Computed values

[HSE06 hybrid DFT] Na2AlInH8 (Amm2, no. 38) (remark: doubtful: it includes the strain energy of another functional's geometry): ΔE_mix vs. Cmcm NaInH4 and Cmcm NaAlH4 = 2.344 meV atom⁻¹